Ca$_2$IrPtAl$_4$ (space group Amm2, #38) | DFT-r2SCAN | hyperbolic bandwidth 0.00 eV | mean interband ε″ (800–2500 nm) 28
GaPO$_3$S (space group P1, #1) | DFT-HSE06 | calculated bandgap 5.2 eV